Computed values

At the r²SCAN level, Ga5InN6 (R3) shows a minimum optical phonon frequency ω$_{min}$ at the Γ point (imaginary modes negative) of 125.6 cm^-1.
At the PET-OMat-S (machine-learned potential) level, BaLu$_{2}$Zr (P$\bar{6}$m2, no. 187) shows a Voigt–Reuss–Hill shear modulus of 8.42 GPa, an E$_{VRH}$ of 23.32 GPa, an elastic stiffness coefficient c$_{11}$ of 60.75 GPa, an elastic stiffness coefficient c$_{12}$ of 32.69 GPa, an elastic stiffness coefficient c$_{13}$ of 16.29 GPa and an elastic stiffness coefficient c$_{33}$ of 55.64 GPa.
At the r²SCAN level, tungsten trisulphide (P$\bar{4}$2$_{1}$m, no. 113) (remark: doubtful: it includes the strain energy of another functional's geometry) shows a formation energy per atom of -0.28 eV atom⁻¹.
At the r²SCAN level, an ultrathin sheet of hafnium tritelluride shows a calculated electronic band gap of 0.00 eV.
At the SevenNet-0 (machine-learned potential) level, ordered HgS$_{0.5}$Se$_{0.25}$Te$_{0.25}$ (Pmmm, no. 47) shows a mean atomic volume of 24.6 Å³ per atom.
At the PBEsol level, MnFe2PdNi2 (Cm) (+2.4% biaxial strain in the (001) plane, other dimensions held) shows a magnetization M of 1.74 μ_B/atom.
At the r²SCAN level, RuFe$_{2}$Ni (P4/mmm, no. 123) (uniaxial strain ε = +1% along [001]) shows an average DOS within approximately ±0.2 eV of the Fermi level of 1.146 states/eV per atom, a Fermi velocity averaged over the Fermi surface of 2.231 10⁵ m/s, a near-E$_{F}$ spin polarization of -28.52 % and a maximum local spin moment of 3.055 μB.
At the PBEsol level, RuPtO$_{4}$ (Cmmm, no. 65) (uniaxial strain ε = +1.5% along [010]) shows a distance from Pt to its farthest first-shell neighbor of 2.009 Å and an average transverse strain of -0.288 %.
According to PBE+U, BaSrV$_{2}$O$_{7}$ (Immm, no. 71) has a maximum local spin moment of 0.000 μB.
According to CHGNet 0.3.0 (machine-learned potential), ScLaBiRuO6 (R3) has a Voigt–Reuss–Hill shear modulus of 28.30 GPa, an E$_{VRH}$ of 78.33 GPa, an elastic stiffness coefficient c$_{11}$ of 188.7 GPa, an elastic stiffness coefficient c$_{12}$ of 130.6 GPa, an elastic stiffness coefficient c$_{13}$ of 97.13 GPa and an elastic stiffness coefficient c$_{33}$ of 99.68 GPa.
At the PBE level, GaAl3O6 (R3) shows a formation energy per atom of -2.68 eV atom⁻¹.
At the PBEsol level, ordered Al$_{0.25}$In$_{0.75}$P (P$\bar{4}$3m, no. 215) shows a K$_{0}$ of 71 GPa.